Relaxed structures from a DFT study of these cases:
- C on O's site with added H near the interface of amorphous HfO2 on amorphous In3GaZn2O8
- C on O's site near the interface of amorphous HfO2 on amorphous In3GaZn2O8

They can include metastable forms and reference structures, such as a clean host or a free molecule. Learned potentials proposed many of the starting structures, and made any amorphous part.

A periodic cell (CGa10HHf40In30O159Zn20, charge +1), relaxed in r2SCAN:
261
Lattice="11 0 0 0 11 0 0 0 26.6804" pbc="T T T"
O 7.902 0.976 0.032
O 4.337 5.748 0.326
In 1.712 9.263 0.251
O 5.035 0.02 0.549
Ga 0.842 4.082 0.731
O 3.46 8.289 0.75
O 10.521 5.405 0.904
In 9.645 1.821 0.956
Zn 5.09 1.9 1
O 0.376 7.82 1.137
O 6.956 5.314 1.44
Zn 6.912 7.46 1.445
O 7.493 9.624 1.457
O 8.858 7.335 1.631
In 9.665 9.398 1.812
O 0.576 2.633 1.942
In 1.919 0.965 1.961
O 1.929 5.054 1.997
In 4.798 9.537 2.001
O 0.761 10.222 1.955
In 3.665 6.529 2.094
Zn 7.265 0.393 2.217
O 3.547 2.24 2.317
In 8.851 5.269 2.289
Ga 0.724 6.476 2.389
O 9.276 0.417 2.527
Zn 5.907 4.119 2.472
O 6.291 2.237 2.61
O 9.065 3.202 2.745
O 5.377 7.638 2.773
O 3.156 10.522 3.075
Zn 3.016 3.854 3.23
O 2.119 7.338 3.289
O 4.575 5.049 3.48
O 5.868 10.668 3.5
O 10.523 5.846 3.641
Zn 4.531 1.067 3.655
In 1.598 9.254 3.775
In 10.898 3.506 3.912
O 10.302 9.081 3.904
Zn 7.727 2.361 3.974
O 7.881 5.648 4.214
O 0.645 1.431 4.353
In 9.984 0.128 4.599
In 5.777 6.6 4.647
In 9.223 7.38 4.62
O 1.875 3.93 4.861
O 7.268 8.1 4.948
O 8.015 0.672 4.982
O 3.968 1.772 5.321
In 6.621 9.968 5.35
O 9.819 3.802 5.65
O 7.121 3.052 5.702
In 1.974 2.014 5.819
Ga 8.027 4.668 5.822
O 3.905 6.946 5.765
O 1.811 9.002 5.834
In 2.68 5.355 6.265
O 6.234 5.43 6.31
O 4.651 9.841 6.297
O 9.917 7.804 6.513
Ga 3.405 8.486 6.636
O 10.463 10.884 6.589
Ga 4.234 0.596 6.811
Zn 5.468 3.498 6.774
In 7.716 1.405 7.029
Zn 0.242 9.12 6.974
H 1.843 10.784 6.958
O 7.42 10.341 7.242
O 3.746 4.061 7.448
O 5.627 1.563 7.464
O 1.05 5.444 7.514
O 8.66 5.359 7.468
C 2.435 0.433 7.602
In 10.417 4.15 7.671
O 1.497 1.619 7.911
Ga 9.059 7.118 7.93
O 9.284 2.32 8.053
Zn 6.454 5.977 8.126
O 3.003 8.085 8.444
In 10.366 0.459 8.579
O 7.477 7.584 8.734
O 6.368 4.009 8.759
O 0.536 9.634 8.913
Zn 1.359 6.666 9.039
In 7.023 9.677 9.133
O 10.341 6.986 9.246
In 2.698 10.043 9.404
Zn 5.481 1.33 9.457
In 4.365 4.405 9.509
O 4.964 10.427 9.617
O 7.383 1.231 9.658
Zn 2.076 2.134 9.661
O 5.333 6.339 9.735
In 8.049 3.355 9.777
O 10.062 4.246 9.796
O 9.073 10.015 9.761
O 4.03 2.433 9.964
O 2.694 5.587 10.154
Ga 10.525 8.738 10.307
O 10.516 1.24 10.491
In 3.737 7.353 10.579
O 2.351 0.523 10.826
Ga 9.791 5.919 10.801
O 1.214 7.733 10.801
In 6.965 7.036 11.056
O 6.562 9.054 11.144
O 7.998 5.245 11.152
In 8.608 0.572 11.259
O 1.631 3.042 11.267
O 9.137 7.659 11.333
O 3.444 9.139 11.499
Ga 5.085 10.11 11.592
In 10.604 3.054 11.713
O 8.508 2.689 11.789
Zn 0.787 0.365 11.899
In 3.641 1.964 12.057
O 4.019 4.084 12.142
In 2.043 4.896 12.092
O 10.843 9.666 12.063
O 5.473 0.884 12.217
O 10.851 5.238 12.182
O 5.23 6.815 12.445
In 1.372 8.32 12.81
Zn 8.084 4.244 12.928
O 8.058 10.664 13.009
In 9.123 8.783 13.119
O 10.789 1.466 13.172
Ga 4.97 5.169 13.238
O 2.257 6.476 13.471
O 2.607 0.996 13.602
O 5.152 9.85 13.631
O 6.399 4.163 13.749
O 1.183 3.888 13.937
O 10.67 7.553 13.929
Zn 5.798 8.024 13.941
O 7.656 7.634 13.98
Hf 6.36 0.4 14.209
O 9.259 4.62 14.405
Hf 0.065 5.64 14.408
Zn 3.366 10.367 14.393
Zn 9.779 0.698 14.735
Hf 1.169 2.037 14.716
O 2.247 8.769 14.714
O 5.215 1.94 15.041
O 4.337 5.323 14.997
O 8.065 0.394 15.395
Hf 3.111 6.961 15.409
O 0.48 10.936 15.39
Zn 8.295 6.725 15.517
O 10.414 2.41 15.698
Hf 5.841 3.908 15.727
O 4.88 7.985 15.658
O 1.514 5.827 15.965
O 5.811 10.759 16.146
O 2.465 2.421 16.226
O 7.503 2.798 16.337
O 10.014 5.981 16.267
O 3.091 10.758 16.326
Hf 9.256 3.896 16.419
O 6.99 5.44 16.358
Hf 1.353 9.739 16.684
Hf 4.342 1.246 16.825
O 7.641 7.951 17.015
Hf 5.804 8.936 17.184
Hf 7.791 0.93 17.32
O 4.712 3.407 17.316
O 2.503 7.839 17.325
O 10.798 8.304 17.387
O 0.098 4.105 17.625
Hf 0.621 6.432 17.709
O 9.485 10.691 17.655
Hf 1.978 3.329 17.921
O 8.607 4.639 18.223
O 5.94 1.278 18.3
O 9.207 2.065 18.294
Hf 7.071 6.023 18.329
Hf 9.026 8.817 18.323
O 5.297 7.382 18.405
O 4.492 9.892 18.528
O 7.22 10.035 18.503
O 1.279 10.67 18.489
O 3.357 1.913 18.668
O 2.172 5.168 18.759
O 0.877 2.128 19.137
Hf 10.466 0.557 19.249
O 5.973 4.831 19.348
Hf 3.587 8.143 19.344
Hf 5.237 3.01 19.424
Hf 10.019 3.67 19.45
O 10.657 5.867 19.53
O 8.332 7.193 19.478
O 1.46 7.708 19.742
O 9.996 9.486 20.001
Hf 5.899 10.701 20.027
Hf 2.498 0.67 20.068
O 6.814 2.438 20.504
O 4.512 1.034 20.717
O 9.812 1.936 20.738
Hf 1.512 5.773 20.661
O 3.612 6.593 20.662
O 2.717 9.697 20.721
O 8.703 4.509 20.759
O 5.098 9.044 20.917
O 0.639 0.179 21.014
O 4.287 3.689 21.134
O 0.477 3.986 21.052
Hf 9.278 6.361 21.142
Hf 0.697 9.074 21.186
O 7.338 10.676 21.377
O 2.303 1.918 21.708
O 0.086 6.984 21.9
Hf 7.472 3.473 21.996
Hf 0.325 2.14 22.077
O 8.015 7.633 22.093
Hf 4.396 5.491 22.197
O 6.408 5.205 22.387
O 2.259 5.636 22.548
Hf 4.146 2.143 22.636
Hf 3.906 9.132 22.57
Hf 8.195 9.546 22.667
O 1.956 8.566 22.818
O 10.207 9.416 22.804
O 4.209 0.024 23.117
O 8.853 5.39 23.111
O 6.182 2.357 23.273
O 8.871 2.622 23.305
O 4.798 7.372 23.281
O 4.028 4.053 23.614
O 0.604 0.67 23.736
O 0.433 3.244 23.818
Hf 7.25 6.598 23.795
Hf 1.348 6.874 23.823
O 7.262 8.659 24.27
O 8.598 10.934 24.29
Hf 9.729 4.198 24.536
O 3.21 1.828 24.553
Hf 7.502 1.732 24.714
Hf 10.501 10.249 24.689
O 10.921 5.915 24.905
O 3.72 9.198 24.867
O 6.127 0.2 24.967
O 5.748 5.798 24.995
O 2.799 6.308 25.062
O 0.586 8.504 25.241
Hf 4.123 0.113 25.255
Hf 1.181 1.892 25.267
O 8.074 3.518 25.542
O 8.375 6.298 25.525
Hf 3.87 4.324 25.578
Hf 4.484 7.39 25.581
Hf 7.298 9.876 26.072
O 10.849 0.558 26.222
O 10.618 3.119 26.208
O 9.303 9.143 26.214
O 5.338 3.158 26.295
O 2.188 3.509 26.287
Zn 6.782 4.733 26.297
Hf 10.025 7.117 26.341
O 2.385 0.316 26.515
O 6.027 8.309 26.565

A periodic cell (CGa10HHf40In30O159Zn20, charge +4, net moment 1 μB), relaxed in r2SCAN:
261
Lattice="11 0 0 0 11 0 0 0 26.6804" pbc="T T T"
O 5.178 3.278 0.021
O 4.323 5.811 0.347
In 1.7 9.277 0.266
O 5.031 10.974 0.534
Ga 0.811 4.103 0.709
O 3.438 8.292 0.742
In 9.623 1.846 0.922
O 10.463 5.433 0.862
O 0.342 7.787 1.139
Zn 4.902 1.766 1.203
O 7.012 5.457 1.371
O 7.41 9.656 1.473
Zn 6.913 7.529 1.557
In 9.601 9.401 1.788
O 0.553 2.649 1.879
Zn 5.705 4.125 1.872
O 0.665 10.199 1.902
In 1.8 0.95 2.045
O 1.91 5.022 2.016
In 4.769 9.526 2.01
Zn 7.183 0.499 2.099
In 3.607 6.537 2.125
O 8.815 7.417 2.168
In 8.827 5.204 2.29
O 9.222 0.407 2.414
O 6.421 2.326 2.374
Ga 0.689 6.434 2.385
O 3.499 2.05 2.622
O 9.104 3.176 2.756
O 5.299 7.634 2.794
O 3.034 10.346 3.075
Zn 3.031 3.802 3.287
O 4.625 4.949 3.302
O 2.043 7.313 3.336
O 5.722 10.796 3.488
O 10.541 5.734 3.641
In 1.415 9.21 3.73
Zn 7.55 2.523 3.887
In 10.937 3.532 3.896
Zn 4.109 0.742 4.031
O 10.281 9.183 4.037
O 0.68 1.342 4.136
O 7.909 5.487 4.272
In 9.944 0.266 4.415
In 9.138 7.35 4.405
In 5.881 6.346 4.506
O 7.188 8.018 4.742
O 7.99 0.745 4.829
O 1.9 3.682 4.923
In 6.78 9.939 5.082
O 3.994 6.633 5.616
O 7.14 3.105 5.704
O 9.911 3.69 5.725
O 3.302 0.864 5.798
O 1.982 8.854 5.809
Ga 8.178 4.617 5.921
In 1.46 1.71 6.022
In 2.631 5.153 6.246
Ga 3.747 8.294 6.174
O 4.996 9.589 6.214
O 6.364 5.482 6.431
O 9.507 7.662 6.421
O 10.627 0.275 6.545
In 7.813 1.396 6.858
Zn 5.588 3.552 6.897
Ga 4.445 0.175 7.044
Zn 9.875 9.472 6.953
O 7.838 10.229 6.981
O 5.724 1.473 7.192
C 1.721 9.145 7.184
H 1.895 10.239 7.3
O 1.033 5.537 7.442
O 3.843 4.092 7.518
In 10.627 4.003 7.733
O 8.711 5.085 7.708
O 0.614 8.723 7.701
O 2.831 8.445 7.874
O 0.999 2.342 7.957
Zn 6.098 6.379 8.012
Ga 9.075 6.872 7.956
O 9.085 2.333 8.18
In 10.515 0.773 8.687
O 7.512 7.566 8.742
O 4.3 10.812 8.824
Zn 1.338 6.797 8.867
In 7.386 9.711 8.941
O 6.164 3.625 8.963
O 9.577 9.806 9.125
Zn 5.483 1.558 9.23
O 10.343 6.936 9.329
Zn 2.098 2.13 9.545
O 7.167 0.698 9.563
In 8.086 3.653 9.62
In 4.264 4.441 9.566
O 5.215 6.436 9.73
In 2.721 9.781 9.651
O 1.363 0.285 9.882
O 10.146 4.229 9.889
O 3.938 2.36 10.075
O 2.578 5.708 10.144
Ga 10.482 8.7 10.304
O 1.373 8.233 10.467
O 10.006 1.167 10.658
Ga 9.78 5.923 10.835
O 6.491 9.194 10.822
In 6.966 7.159 10.921
O 7.98 5.371 11.105
In 3.741 7.193 11.146
O 1.55 2.855 11.286
O 9.105 7.771 11.329
In 8.069 0.834 11.397
O 3.666 9.301 11.478
Zn 0.553 0.423 11.731
O 8.282 2.878 11.697
In 10.46 3.013 11.703
Ga 5.303 10.127 11.843
In 1.941 4.789 12.015
O 4.037 4.232 12.053
O 10.842 9.64 12.066
O 5.665 0.941 12.216
In 3.872 2.125 12.18
O 10.83 5.279 12.218
O 5.422 6.882 12.501
In 1.329 8.351 12.823
Zn 7.969 4.37 12.919
O 2.601 6.647 12.969
O 7.938 10.601 13.018
O 10.789 1.49 13.191
In 9.15 8.832 13.17
Ga 4.941 5.251 13.289
O 2.652 0.982 13.4
O 5.233 9.88 13.721
O 6.303 4.144 13.753
O 1.257 3.959 13.926
O 10.712 7.509 13.879
O 7.749 7.641 14.041
Zn 5.922 8.043 14.083
Hf 6.44 0.444 14.376
O 9.2 4.55 14.391
Hf 10.967 5.586 14.409
Zn 3.352 10.421 14.376
O 2.309 8.76 14.642
Hf 1.231 2.062 14.655
Zn 9.889 0.703 14.838
O 5.168 1.931 15.042
O 4.302 5.385 15.015
O 8.169 0.371 15.432
O 0.604 10.95 15.361
Hf 3.163 7.075 15.469
Zn 8.295 6.732 15.605
O 10.523 2.453 15.666
O 4.943 8.036 15.717
Hf 5.825 3.919 15.768
O 1.492 5.965 15.805
O 2.494 2.376 16.197
O 5.904 10.804 16.226
O 7.481 2.765 16.296
O 9.992 5.941 16.25
O 3.16 10.718 16.303
Hf 9.254 3.846 16.442
O 6.954 5.453 16.38
Hf 1.392 9.752 16.743
Hf 4.356 1.227 16.883
O 7.675 7.966 17.055
O 4.677 3.413 17.323
O 2.55 7.873 17.296
Hf 5.854 8.959 17.278
Hf 7.824 0.919 17.372
O 10.839 8.292 17.375
O 0.155 4.138 17.578
Hf 0.648 6.4 17.67
O 9.538 10.699 17.667
Hf 2.03 3.323 17.896
O 9.258 2.111 18.213
O 8.634 4.648 18.203
O 5.973 1.304 18.33
Hf 7.1 6.032 18.367
Hf 9.086 8.818 18.353
O 5.345 7.41 18.459
O 7.274 10.061 18.543
O 1.33 10.687 18.496
O 4.53 9.941 18.552
O 3.38 1.897 18.676
O 2.208 5.192 18.69
O 0.908 2.156 19.108
Hf 10.516 0.583 19.253
O 5.993 4.831 19.346
Hf 10.075 3.698 19.44
Hf 3.65 8.18 19.437
Hf 5.255 3.021 19.464
O 10.703 5.884 19.496
O 8.382 7.196 19.489
O 1.534 7.735 19.744
O 10.047 9.499 20.007
Hf 2.539 0.696 20.122
Hf 5.937 10.747 20.075
O 6.847 2.447 20.505
Hf 1.564 5.785 20.634
O 4.541 1.065 20.746
O 9.844 1.958 20.688
O 8.737 4.517 20.733
O 3.658 6.583 20.669
O 2.753 9.73 20.756
O 5.122 9.068 20.93
O 0.665 0.202 21.014
O 0.508 4.003 21.03
O 4.31 3.702 21.158
Hf 9.323 6.359 21.156
Hf 0.739 9.083 21.202
O 7.382 10.706 21.399
O 2.322 1.945 21.735
O 0.143 6.983 21.872
Hf 7.509 3.491 21.996
Hf 0.335 2.151 22.085
O 8.044 7.628 22.075
Hf 4.425 5.494 22.238
O 6.435 5.213 22.373
O 2.288 5.608 22.526
Hf 3.946 9.151 22.621
Hf 8.247 9.537 22.65
Hf 4.173 2.167 22.683
O 2.005 8.562 22.823
O 10.261 9.4 22.797
O 4.212 0.051 23.135
O 8.861 5.39 23.098
O 6.223 2.36 23.264
O 8.947 2.606 23.252
O 4.861 7.381 23.281
O 0.639 0.673 23.734
O 4.087 4.054 23.658
O 0.478 3.251 23.807
Hf 7.243 6.624 23.771
Hf 1.409 6.86 23.792
O 7.287 8.673 24.243
O 8.647 10.91 24.256
Hf 9.757 4.171 24.493
O 3.253 1.855 24.606
Hf 7.561 1.683 24.666
Hf 10.537 10.259 24.685
O 10.958 5.906 24.841
O 3.747 9.202 24.866
O 6.141 0.203 24.951
O 5.763 5.798 25.001
O 2.838 6.295 25.04
O 0.601 8.486 25.236
Hf 4.133 0.118 25.282
Hf 1.206 1.898 25.282
O 8.044 3.511 25.458
O 8.416 6.337 25.514
Hf 3.871 4.358 25.626
Hf 4.506 7.405 25.621
Hf 7.294 9.865 26.061
O 10.857 0.567 26.2
O 10.594 3.135 26.172
Zn 6.975 4.896 26.224
Hf 10.127 7.107 26.242
O 9.298 9.1 26.245
O 2.154 3.563 26.259
O 2.388 0.335 26.549
O 7.937 0.95 26.632
O 6.076 8.273 26.558

A periodic cell (CGa10HHf40In30O159Zn20, charge +3), relaxed in r2SCAN:
261
Lattice="11 0 0 0 11 0 0 0 26.6804" pbc="T T T"
In 1.695 9.296 0.225
O 4.305 5.829 0.337
O 5.056 10.991 0.467
Ga 0.792 4.132 0.706
O 3.418 8.299 0.719
In 9.588 1.869 0.906
O 10.443 5.472 0.861
Zn 4.968 1.793 1.106
O 0.293 7.836 1.151
O 6.995 5.438 1.361
Zn 6.885 7.493 1.535
O 7.388 9.69 1.465
In 9.579 9.416 1.777
O 0.637 10.279 1.808
In 1.82 1.02 1.948
O 0.522 2.674 1.865
In 4.811 9.529 1.939
Zn 5.707 4.13 1.974
O 1.882 5.056 2
In 3.59 6.549 2.118
O 8.756 7.451 2.207
Zn 7.183 0.461 2.263
In 8.809 5.241 2.309
O 9.206 0.43 2.407
O 6.382 2.301 2.408
Ga 0.654 6.458 2.389
O 3.511 2.153 2.473
O 9.078 3.199 2.714
O 5.295 7.65 2.797
O 3.079 10.455 2.864
Zn 3.001 3.822 3.305
O 4.586 4.992 3.335
O 2.023 7.359 3.289
In 1.458 9.303 3.529
O 5.721 10.726 3.512
O 10.513 5.749 3.649
Zn 4.167 0.837 3.877
Zn 7.585 2.542 3.879
In 10.928 3.515 3.901
O 10.277 9.204 3.985
O 0.658 1.349 4.123
O 7.846 5.563 4.247
In 9.896 0.28 4.422
In 9.077 7.408 4.432
In 5.76 6.45 4.59
O 7.932 0.726 4.815
O 1.862 3.73 4.909
O 7.148 8.035 4.944
In 6.59 9.93 5.25
O 3.533 1.233 5.612
O 7.019 3.117 5.647
O 9.767 3.568 5.633
O 3.781 6.794 5.58
O 1.833 9.394 5.561
Ga 8.066 4.644 5.86
In 1.557 1.535 5.994
Ga 3.305 8.456 6.076
In 2.587 5.19 6.254
O 4.676 9.658 6.277
O 10.702 0.134 6.447
O 6.249 5.471 6.387
O 9.818 7.749 6.382
Zn 0.055 9.167 6.352
In 7.646 1.443 6.813
Zn 5.468 3.579 6.888
Ga 4.299 0.317 7.107
O 7.573 10.359 7.069
O 5.612 1.605 7.377
O 8.764 5.234 7.499
O 0.95 5.36 7.463
In 10.501 3.88 7.633
O 3.789 4.213 7.584
O 2.347 7.906 7.797
H 2.9 0.459 7.936
O 0.927 2.171 7.914
Ga 9.149 6.998 7.877
O 9.047 2.277 8.088
Zn 6.345 6.085 8.157
O 0.755 9.376 8.293
C 1.934 8.955 8.438
In 10.343 0.579 8.468
O 7.571 7.553 8.734
O 6.328 4.042 8.866
In 7.162 9.74 8.974
O 5.075 10.485 8.978
Zn 1.266 6.359 9.061
O 10.376 6.957 9.307
Zn 5.587 1.413 9.397
Zn 2.103 2.118 9.441
In 4.338 4.464 9.621
O 9.357 9.917 9.561
O 7.39 0.929 9.719
In 8.046 3.348 9.746
In 3.214 10.027 9.739
O 10.078 4.191 9.805
O 5.231 6.474 9.807
O 4.048 2.4 9.899
O 2.629 5.693 10.251
Ga 10.451 8.648 10.414
O 10.537 1.149 10.455
O 2.326 0.544 10.73
Ga 9.756 5.837 10.811
O 1.248 8.081 10.787
In 7.008 7.066 10.938
O 6.691 9.136 10.979
O 1.689 3.014 11.18
O 7.98 5.225 11.164
In 3.764 7.185 11.222
In 8.685 0.499 11.286
O 9.136 7.621 11.402
In 10.639 2.999 11.599
O 3.828 9.211 11.571
O 8.522 2.636 11.721
Zn 0.817 0.339 11.887
Ga 5.458 10.082 11.911
In 3.638 1.937 11.957
O 4.095 4.126 12.032
In 2.042 4.808 12.155
O 10.866 5.217 12.188
O 10.716 9.722 12.161
O 5.495 0.902 12.262
O 5.462 6.786 12.542
Zn 8.063 4.142 12.907
In 1.259 8.335 12.872
O 7.974 10.621 12.991
O 10.831 1.488 13.139
O 2.643 6.643 13.116
Ga 5.047 5.105 13.248
In 9.094 8.776 13.209
O 2.63 0.966 13.523
O 6.402 4.035 13.785
O 5.314 9.839 13.792
O 1.258 3.913 13.949
O 10.676 7.463 13.92
O 7.727 7.605 14.1
Zn 5.894 7.955 14.111
Hf 6.424 0.493 14.327
O 9.206 4.507 14.417
Hf 10.95 5.535 14.405
Zn 3.407 10.38 14.372
O 2.284 8.766 14.648
Hf 1.234 2.014 14.705
Zn 9.867 0.708 14.754
O 4.336 5.319 14.96
O 5.165 1.932 15.106
O 8.153 0.421 15.391
Hf 3.147 7.002 15.376
O 0.561 10.93 15.362
Zn 8.302 6.689 15.637
O 10.5 2.416 15.674
O 4.892 7.99 15.73
Hf 5.812 3.905 15.786
O 1.491 5.912 15.805
O 2.491 2.373 16.23
O 5.928 10.811 16.226
O 7.477 2.774 16.338
O 9.998 5.913 16.261
O 3.159 10.704 16.298
O 6.918 5.459 16.401
Hf 9.261 3.816 16.46
Hf 1.393 9.727 16.715
Hf 4.353 1.206 16.895
O 7.657 7.964 17.052
Hf 7.807 0.91 17.345
O 2.504 7.84 17.258
Hf 5.837 8.958 17.251
O 4.669 3.425 17.358
O 10.815 8.289 17.361
O 0.157 4.117 17.595
Hf 0.658 6.415 17.656
O 9.51 10.696 17.654
Hf 2.037 3.328 17.916
O 9.261 2.107 18.207
O 8.622 4.649 18.213
O 5.97 1.3 18.339
Hf 9.067 8.817 18.341
Hf 7.08 6.031 18.375
O 5.332 7.42 18.459
O 4.513 9.947 18.532
O 7.256 10.049 18.541
O 1.318 10.675 18.479
O 3.379 1.894 18.685
O 2.209 5.201 18.7
O 0.917 2.143 19.12
Hf 10.509 0.581 19.228
Hf 10.064 3.7 19.438
O 5.983 4.844 19.382
Hf 3.632 8.184 19.41
Hf 5.249 3.022 19.462
O 10.697 5.893 19.489
O 8.365 7.202 19.489
O 1.517 7.742 19.728
O 10.033 9.502 19.994
Hf 2.525 0.697 20.113
Hf 5.928 10.749 20.059
O 6.849 2.461 20.5
Hf 1.55 5.793 20.624
O 4.538 1.076 20.741
O 9.835 1.956 20.675
O 8.738 4.529 20.739
O 3.641 6.605 20.665
O 2.74 9.73 20.743
O 5.108 9.073 20.915
O 0.651 0.202 21.003
O 0.502 4.007 21.021
Hf 9.313 6.375 21.146
O 4.293 3.714 21.152
Hf 0.722 9.091 21.186
O 7.363 10.713 21.396
O 2.311 1.95 21.724
O 0.132 6.994 21.867
Hf 7.494 3.512 21.986
Hf 0.322 2.155 22.067
O 8.031 7.638 22.076
Hf 4.418 5.514 22.223
O 6.426 5.233 22.377
O 2.277 5.619 22.518
Hf 3.926 9.158 22.596
Hf 8.225 9.546 22.649
Hf 4.161 2.189 22.665
O 1.985 8.575 22.813
O 10.243 9.408 22.787
O 4.18 0.063 23.11
O 8.858 5.413 23.094
O 6.207 2.381 23.245
O 8.941 2.623 23.229
O 4.829 7.392 23.271
O 0.633 0.685 23.714
O 4.081 4.083 23.651
O 0.466 3.266 23.79
Hf 7.246 6.635 23.783
Hf 1.396 6.871 23.777
O 7.264 8.686 24.249
O 8.641 10.926 24.23
Hf 9.746 4.19 24.481
Hf 7.557 1.694 24.634
O 3.253 1.891 24.588
Hf 10.522 10.28 24.669
O 10.95 5.923 24.835
O 3.731 9.213 24.848
O 6.134 0.217 24.894
O 5.759 5.829 25.001
O 2.821 6.306 25.034
Hf 4.122 0.134 25.237
O 0.583 8.504 25.223
Hf 1.189 1.925 25.258
O 8.034 3.527 25.425
O 8.407 6.354 25.517
Hf 3.851 4.376 25.619
Hf 4.492 7.418 25.605
Hf 7.266 9.91 26.067
O 10.83 0.612 26.167
O 10.583 3.171 26.162
Zn 6.891 4.822 26.232
Hf 10.111 7.127 26.229
O 9.273 9.126 26.236
O 2.146 3.568 26.266
O 2.372 0.35 26.481
O 7.924 0.975 26.587
O 6.04 8.305 26.581
O 5.232 3.341 26.662
